According to DFT-r2SCAN, MgPd2Bi [P4/mmm] has a σ_abs/V for a small spherical nanoparticle in water at λ = 400–700 nm of 18 μm²/μm³ and a σ_abs/V for a small spherical nanoparticle in water at λ = 700–1350 nm of 5.0 μm²/μm³.
At the DFT-r2SCAN level, Cs3Cu8Se6 [C2/m] shows an elastic stiffness C46 of 0.2 GPa.
According to DFT-r2SCAN, MgHgZn2S4 [I-42m] has a B0 of 68 GPa.
At the r²SCAN+rVV10 level, Ra(OH)Br·2H2O [P4/nmm] shows a hull distance of 0.0 meV atom⁻¹, a cohesive energy per atom of 3.88 eV per atom, a density ρ of 4.73 g/cm³ and a formation energy per atom including spin-orbit coupling of -1.538 eV per atom.
At the r²SCAN+U level, BaW16O42(P2O7)2 [C2/m] shows a formation energy per atom of -2.30 eV per atom.
At the r²SCAN+rVV10 level, AgMgInSe3 [Cm] shows a V/N of 27.1 A^3/atom.
According to r²SCAN+rVV10, Nb(AsF6)F4 [P-1] has a mean Bader effective charge QB of Nb of 3.11 e, a mean Bader effective charge QB of As of 3.26 e and a mean Bader effective charge QB of F of -0.64 e.
At the r²SCAN+rVV10 level, Sn3AsSe2 [C2/c] shows a formation energy per atom of -0.29 eV per atom.
According to DFT-r2SCAN, Hf4Ru7Si6 [Im-3m] has a σ_abs/V for a small spherical nanoparticle in water at λ = 400–700 nm of 7.9 μm²/μm³ and a σ_abs/V for a small spherical nanoparticle in water at λ = 700–1350 nm of 3.5 μm²/μm³.
According to DFT-r2SCAN, Hf2Ga2Al [Fdd2] has a formation energy per atom of -0.57 eV per atom.
According to DFT-r2SCAN, Ca4Ag5Sn3 [Cm] has a product of resistivity and electron mean free path along the least favourable axis of 97.9 ×10⁻¹⁶ Ω m².
According to DFT-r2SCAN, Ca8NiPd2 [Cm] has a mean Bader effective charge QB of Ca of 1.06 e, a mean Bader effective charge QB of Ni of -2.73 e and a mean Bader effective charge QB of Pd of -2.87 e.